Computed values

crystal, symmetry, functional, density-of-states mass of conduction electrons [m₀], Nc at 300 K [per cm³], energy separation to the next conduction band [eV], effective mass of a hole (m*h) [m₀], density of states effective mass of holes [m₀], effective density of states for holes at T = 300 K [per cm³]
K3NdSm2O6, C2/m, DFT (r2SCAN), 1.5, 4.7e+19, 0.68, 2.8, 5.3, 3e+20